SSeTe2Zn4 (space group Amm2) by PBE+D3 (remark: doubtful: it includes the strain energy of another functional's geometry) → alloy formation enthalpy from the Amm2 parent compounds Zn4S3Se and Zn4Te3Se 30.28 meV per atom